{"compound": "low-density amorphous InGaZnO₄ (5.53 g/cm³)", "system": "O atom (of a hydroxyl; neighbours Ga at 1.87 Å (which has 3 O), In at 2.18 Å (5 O); H at 0.984 Å; 0.98 Å from the defect) at an O vacancy holding two H (charge +2; as one H on metal and a hydroxyl; the missing O was bonded to 3 In and 1 Ga; nearest metals Ga at 1.9 Å, In at 2.3 Å, In at 2.4 Å, In at 2.6 Å and In at 3.5 Å)", "method": "HSE06 on r2SCAN geometries", "remark": "such values missed their lab check; a learned potential made the glass; includes a lasting rearrangement of the glass", "¹⁷O NMR quadrupolar coupling parameter C_Q [MHz]": 7.46, "η (EFG)": 0.44}